Simulation summary

4H-carborundum, B$_\text{C}$–Si$_\text{C}$, 4H phase, q = -1, C lattice site with 4 C–Si distances of 1.89 Å
functional: DFT-r2SCAN
remark: such values missed their lab check; the frozen core may make Si's shifts 10 to 20% too large
Si 2p E$_B$(defective) − E$_B$(pristine) in the initial-state picture for an atom 3.5 Å from the defect centre: -0.92 eV